DFT results

1. Y₂RhAuAl₄ (space group Amm2): r2SCAN meta-GGA stiffness matrix element C11 152 GPa, stiffness matrix element C12 94.8 GPa, stiffness matrix element C13 41.4 GPa, stiffness matrix element C22 188 GPa, stiffness matrix element C23 72.6 GPa, stiffness matrix element C33 148 GPa
2. DyCuSn (space group P6₃mc): r2SCAN meta-GGA unscreened Drude ħω_p 2.01 eV, lowest of the three principal unscreened plasma energies 1.34 eV, lowest volume plasmon energy E_p 13.98 eV, solar absorptance α_s (opaque) 50 %, visible light transmission (VLT) through a 10 nm film 17 %, hyperbolic spectral bandwidth Δ(ħω) 0.08 eV
3. MgHf₅ (space group P-62m): r2SCAN meta-GGA Hf 5d projected DOS at the Fermi level (states/eV per Hf atom) 0.67
4. Ag2IF·H2O (space group P21): r2SCAN+rVV10 Bader volume averaged over Ag sites 19.8 Å^3, Bader volume averaged over O sites 15.9 Å^3, Bader volume averaged over H sites 1.4 Å^3, Bader volume averaged over I sites 36.5 Å^3, Bader volume averaged over F sites 14.7 Å^3
5. Rb₂Hg₇ (space group P-3m1): r2SCAN meta-GGA ρλ along the worst axis 29.7 ×10⁻¹⁶ Ω m²
6. Y₂MoCoSi₂C (space group Cm): r2SCAN meta-GGA Re(ε) at 633 nm 4.6, Im(ε) at 633 nm 19
7. Cu3Ag (space group C2/m): r2SCAN meta-GGA mean imaginary dielectric constant ε₂ due to interband transitions at wavelengths of 800 to 2500 nm 3.6
8. Tl₅AsS₄ (space group C2/m): HSE06 hybrid DFT calculated band gap E_g 0.61 eV
9. AuTi₄N₂S (space group P-6m2): r2SCAN meta-GGA volume 12.7 Å^3/atom
10. SrIr₄B₄ (space group P4₂/n): r2SCAN meta-GGA principal EFG component V_zz at the Sr site 6.45 ×10²¹ V/m², EFG asymmetry parameter η at the Sr site 0.00, magnitude of C_Q(Sr) 47.6 MHz, highest pure quadrupole resonance frequency of strontium 7.93 MHz, principal EFG component V_zz at the B site 1.43 ×10²¹ V/m², EFG asymmetry parameter η at the B site 0.70
11. ScCo₂Sn (space group P6₃/mmc): r2SCAN meta-GGA DOS(E_F) 0.48 per eV per atom
12. Cu2AgSn (space group Fm-3m): r2SCAN meta-GGA Re(ε) at 633 nm 2.7, Im(ε) at 633 nm 22